Calculated properties

We ran DFT (r2SCAN) on the recoil ejection of SiHCl2 from the surface of H-terminated Si(110) (one H per surface Si) after addition of 4.8 HCl per nm² (SiHCl$_2$ recoiling as a unit along the outward normal, bound to the surface by 1 Si–Si bond, its Si initially 1.91 Å below the uppermost atom, 1.25 nm² supercell at 0 K) (remark: this method missed its lab check on differences between elements' cohesive energies) and found that its frozen-atom removal energy (to take neutral SiHCl2 far away with every atom frozen) is 2.88 eV.
We ran HSE06 on r2SCAN geometries on the recoil ejection of O from the surface of hydroxylated monoclinic HfO2(001), with 7.6 bridging OH per nm² (kick along the outward normal to the O atom, which has 2 O-Hf bonds to the surface and lies 0.78 Å below the highest atom, 1.06 nm² cell at 0 K) (remark: not checked against measurements) and found that its frozen-atom removal energy (to take neutral O far away with every atom frozen) is 9.36 eV.